Calculated properties

Within GGA-PBE, SrMgS2 in R-3m is found to have an average electron effective mass of 0.45 mₑ.
Within optB88-vdW, ZrO2 (zirconium oxide) in P4_2/nmc ((001) biaxial strain, ε∥ = +3.6%, ε⊥ = 0) is found to have a lowest zone-centre optic mode frequency (negative when imaginary) of -73.79 cm⁻¹.
A 2D form of MoS2 (molybdenum(IV) sulfide) (+0.8% in-plane uniaxial strain perpendicular to the shortest lattice vector) was studied in DFT-LDA, where its strain energy per atom equals 0.800 meV/atom and its 2D uniaxial stress σ (positive in tension) equals 1.103 N/m.
ordered Mg0.5Zn0.5HfO3 in R3 (-0.8% (0001) biaxial strain) was studied in r²SCAN, where its strain energy per atom equals 1.983 meV/atom and its average in-plane stress (tensile positive) equals -3.296 GPa.
MgSc7 in P-6m2 (+1.2% (0001) biaxial strain) was studied in GGA-PBE, where its D(E) averaged from about 0.2 eV below to about 0.2 eV above EF equals 1.874 states/eV per atom.
Within PET-OMAD-S (machine-learned potential), PtNiSi2 in Pmn2_1 is found to have a volume of 13 Å^3/atom.
A 2D form of ordered In0.5Ga0.5S was studied in GGA-PBE (remark: without LO-TO splitting), where its highest phonon wavenumber at q = 0 (without LO–TO splitting) equals 320 cm⁻¹.
Within GGA-PBEsol, B32 LiIn is found to have a length of lattice vector a of 6.772 Å, a density of 5.209 g/cc and an average nearest-neighbor distance ⟨dNN⟩ of 2.932 Å. In experiments on it, a = 6.781 Å (NaTl type, powder, 200 K, X-ray Guinier diffraction) and the density is 5.158 g/cm³ (single crystal, 293 K).
Within PET-OMAD-S (machine-learned potential), In2NAs in P3m1 (-1% (10-10) biaxial strain) is found to have a volume of 21 Å^3/atom.
W2Mo5 in C2/m (pressure: 5 GPa) was studied in MACE-MPA-0 (machine-learned potential), where its volume equals 16 Å^3/atom.
Within r²SCAN, ordered Ge0.2Sn0.8S0.4Te0.6 in I4mm (pressure: 0.5 GPa) is found to have a ΔV/V of -1.390 %.
Within PET-OMat-S (machine-learned potential), 4H-SiC in P63mc (started as P63mc (form 1)) is found to have a relative energy E_rel (reference: P3m1 structure) of 1.78 meV/atom.
Within DFT-LDA, MoGeSi in I4mm (-1% (001) biaxial strain) is found to have a D(E) averaged from about 0.2 eV below to about 0.2 eV above EF of 0.147 states/eV per atom.
Within HSE06@PBE, BiGaO3 in R3c (-1.5% (0001) biaxial strain) is found to have a calculated band-gap energy of 4.3 eV.
Within HSEsol, Tl2OsBr6 in Fm-3m is found to have a magnetization M of 0.2 μ_B/atom.
Within GGA-PBEsol, Au2In in P6_3/mmc is found to have a length of lattice vector a of 4.744 Å, a c lattice constant of 5.731 Å, a density of 15.12 g/cc and an average nearest-neighbor distance ⟨dNN⟩ of 2.781 Å.